Simulation summary

- gaseous PMe2(tBu): PBE0-D3(BJ) shortest P-C distance, centre to ligand 1.840 Å, maximum P-C distance between the central atom and its ligands 1.879 Å, partial charge on the central P from IAO population analysis 0.53 e, atoms-in-molecules (AIM) charge of the central P atom 1.47 e